LAK on r²SCAN geometries predicts that an In atom (neighbours O at 2.08, 2.09, 2.10 and 2.10 Å; nearest metal Zn at 3.19 Å; 4.7 Å from the defect) at an O vacancy (charge +1; the missing O was bonded to 1 In, 1 Ga and 1 Zn; nearest metals Ga at 1.7 Å, Zn at 2.0 Å, In at 2.1 Å, In at 3.3 Å and Zn at 3.4 Å) in amorphous In-Ga-Zn oxide (In:Ga:Zn = 2:1:2) (remark: not checked against measurements; a learned potential made the glass; the structure isn't a minimum in HSE06; the isotropic part lacks core polarization; this form is never the stable one in HSE06) has a ¹¹⁵In isotropic hyperfine coupling constant of 42.9 MHz, a ¹¹⁵In HFCC (smallest-magnitude principal component) of 40.7 MHz, an A_mid(¹¹⁵In) (hyperfine principal value of intermediate magnitude) of 40.9 MHz and a largest-magnitude principal value of the ¹¹⁵In hyperfine tensor of 47.1 MHz.